zinc-blende ZnS, +3% equibiaxial strain in (001), other strain components zero
functional: BLYP
softest optical mode frequency at q = 0 (negative if unstable): 215.2 1/cm

tetragonal IrCoNiSi6 (I4mm, No. 107)
functional: MACE-MPA-0 (machine-learned potential)
softest optical mode frequency at q = 0 (negative if unstable): 92.00 1/cm

hexagonal ZrN (P63/mmc, No. 194)
functional: r2SCAN meta-GGA
softest optical mode frequency at q = 0 (negative if unstable): 177.8 1/cm

ZnSiN2 (R-3m)
functional: DFT (PBE)
softest optical mode frequency at q = 0 (negative if unstable): 82.83 1/cm
direction-averaged optical dielectric constant: 6.892
direction-averaged n(0): 2.625
birefringence n∥ − n⊥ relative to the optic axis: 0.188
expt.: ZnSiN2 (Pna21): refractive index 2.18 (film, at 676.4 nm, in the basal plane, TM guided mode, assumed to be n_y)

cubic TiLi2Al (Fm-3m, No. 225)
functional: DFT (PBEsol)
softest optical mode frequency at q = 0 (negative if unstable): 240.6 1/cm

α-quartz SiO2, (0001)-plane biaxial strain: -1%
functional: non-SCC DFTB (tight binding)
softest optical mode frequency at q = 0 (negative if unstable): 115.9 1/cm

alpha-Ta2C, (0001)-plane biaxial strain: -1.2%
functional: PET-MAD-S 1.6 (machine-learned potential)
softest optical mode frequency at q = 0 (negative if unstable): 112.7 1/cm

orthorhombic ordered Ga0.5Al0.5P0.5Sb0.5 (Pmm2, No. 25), (010)-plane biaxial strain: +2%
functional: r2SCAN meta-GGA
softest optical mode frequency at q = 0 (negative if unstable): 85.57 1/cm

tetragonal FeNiO2 (P4/mmm, No. 123)
functional: DFT (PBEsol)
softest optical mode frequency at q = 0 (negative if unstable): -90.66 1/cm

full-Heusler VFe2Al, (110)-plane biaxial strain: +2%
functional: SevenNet-l3i5 (machine-learned potential)
softest optical mode frequency at q = 0 (negative if unstable): 194.0 1/cm

rhombohedral AuScSTe (R3m, No. 160)
functional: PET-OMAD-S (machine-learned potential)
softest optical mode frequency at q = 0 (negative if unstable): 20.45 1/cm

GaAlN2 (P3m1)
functional: DFT (PBEsol)
softest optical mode frequency at q = 0 (negative if unstable): 116.2 1/cm

rock-salt TiC (Fm-3m, No. 225), under uniaxial strain of +2% in the [001] direction
functional: DFT (PBEsol)
softest optical mode frequency at q = 0 (negative if unstable): 491.2 1/cm

hexagonal ordered GaTe0.5S0.5 (P-6m2, No. 187), (0001)-plane biaxial strain: +1.5%
functional: MACE-MPA-0+D3(BJ) (machine-learned potential)
softest optical mode frequency at q = 0 (negative if unstable): 23.70 1/cm

BN, two-dimensional crystal, strained +2% along both in-plane axes
functional: rev-vdW-DF2
softest optical mode frequency at q = 0 (negative if unstable): 808.4 1/cm

α-LiAlO2 (R-3m)
functional: DFT-LDA
softest optical mode frequency at q = 0 (negative if unstable): 266.0 1/cm
direction-averaged optical dielectric constant: 3.084
direction-averaged n(0): 1.756
birefringence n∥ − n⊥ relative to the optic axis: -0.049
expt.: LiAlO2 (phase not stated): refractive index 1.606 (at 589 nm, along c)